Calculated properties

Sr₂SnTiO₆ in I4/m | PBE | density 5.602 g/cm3 | nearest-neighbor distance averaged over all atoms 2.117 Å | length of lattice vector a 5.655 Å | unit-cell edge length c 8.117 Å | ⟨dNN⟩ (Sn site, 6-fold coordination) 2.078 Å
L12 Ni₃Ge | PBE | density 9.011 g/cm3 | nearest-neighbor distance averaged over all atoms 2.531 Å | length of lattice vector a 3.579 Å | ⟨dNN⟩ (Ge site, 12-fold coordination) 2.531 Å [measured: a = 3.57 Å (ordered Cu3Au type)]
Ni2In-type rubidium sulfide | PBEsol | density 3.542 g/cm3 | nearest-neighbor distance averaged over all atoms 3.324 Å | length of lattice vector a 5.471 Å | unit-cell edge length c 7.342 Å | minimum pair distance r_min around Rb sites 3.159 Å [measured: Rb2S (Fm-3m): density = 2.91 g/cm³ (293 K)]
Sr₂ZrPbO₆ in P4/mmm | PBEsol | density 6.516 g/cm3 | nearest-neighbor distance averaged over all atoms 2.243 Å | length of lattice vector a 4.180 Å | unit-cell edge length c 8.310 Å | ⟨dNN⟩ (Pb site, 6-fold coordination) 2.099 Å